Calculated properties

- Nb5N6 [P63/mcm, No. 193], 300 K: DFT-r2SCAN 3rd-order/2nd-order force ratio in percent for thermal displacements with classical statistics 12, % of heat-carrying phonon scattering from 4ph processes 13, percentage contribution of tunneling to thermal conductivity 2
- In2Ag2Te3S [C2, No. 5], 300 K: r2SCAN+rVV10 3rd-order/2nd-order force ratio in percent for thermal displacements with classical statistics 24, % of heat-carrying phonon scattering from 4ph processes 29, percentage contribution of tunneling to thermal conductivity 11
- RhSiTe3 [R-3, No. 148], 300 K: r2SCAN+rVV10 3rd-order/2nd-order force ratio in percent for thermal displacements with classical statistics 16, % of heat-carrying phonon scattering from 4ph processes 4, percentage contribution of tunneling to thermal conductivity 0.00
- BiAsO3 [P21/c, No. 14], 300 K: r2SCAN+rVV10 3rd-order/2nd-order force ratio in percent for thermal displacements with classical statistics 15, % of heat-carrying phonon scattering from 4ph processes 14, percentage contribution of tunneling to thermal conductivity 12
- BaTm2O4 [Pnma], at 600 K: DFT-r2SCAN 3rd-order/2nd-order force ratio in percent for thermal displacements with classical statistics 21, % of heat-carrying phonon scattering from 4ph processes 8, percentage contribution of tunneling to thermal conductivity 15
- Sn4CaSr3O12 [Pm, No. 6], 300 K: DFT-r2SCAN 3rd-order/2nd-order force ratio in percent for thermal displacements with classical statistics 15, % of heat-carrying phonon scattering from 4ph processes 11, percentage contribution of tunneling to thermal conductivity 12
- MgBe2P2 [P-3m1], at 600 K: DFT-r2SCAN 3rd-order/2nd-order force ratio in percent for thermal displacements with classical statistics 28, % of heat-carrying phonon scattering from 4ph processes 20, percentage contribution of tunneling to thermal conductivity 5
- CaZn2WN4 [Pmn21], at 300 K: DFT-r2SCAN 3rd-order/2nd-order force ratio in percent for thermal displacements with classical statistics 16, % of heat-carrying phonon scattering from 4ph processes 6, percentage contribution of tunneling to thermal conductivity 3